Cl₂ adsorbed at the a-HfO₂ surface with an F density of 6.7 per nm², coverage 0.84 per nm², intact; r²SCAN+rVV10 (remark: one small patch, and a learned potential made the glass; the surface is metastable, as it has a lower form); shortest bond length between an Cl atom of the adsorbate and an Hf atom of the surface 3.07 Å; largest change in Cl-Cl bond length on adsorption 0.034 Å